compound	space group	method	remark	magnetic moment per atom [Bohr magnetons per atom]
La2ZnTiO6	P21/c	HSE06	-	0.00
orthorhombic AcTiO3 (actinium titanium oxide)	Pnma	r²SCAN	the magnetic order is undecided	0.20